Compound; Space group; System; Functional; Remark; Result
Si(001)-2×1 with all other surface sites capped by H; -; band of the symmetric As-H stretch of AsH2 bonded to Ge (one mode per cell) at the reacting site after the step AsH3(g) → AsH2* + H* (at the two atoms of one dimer (bare Ge and bare Ge)), cell area 2.4 nm²; GGA-PBEsol; the product may have lower forms; ω_harm 2080 cm^-1
quartz (SiO2); P3221, no. 154; N(O)–Na(i) complex, charge +1, C1 symmetry, local vibrational mode: the 2nd highest of 2, an asymmetric Si-N-Si stretch, in a phonon gap; HSE06 at r2SCAN's lattice; its lab check passed, but had no case like this; harmonic vibrational wavenumber 1007 cm^-1